First-principles data

## Pb2SnS3 (Immm), started as Imm2
HISS results
remark: doubtful: the cell's symmetry or starting geometry may have kept it from a lower structure
relative energy vs. the Immm polymorph: 0.00 meV/atom

## Au₃Ga (Pnma)
r2SCAN results
remark: doubtful: it includes the strain energy of another functional's geometry
relative energy vs. the Immm polymorph: -31.38 meV/atom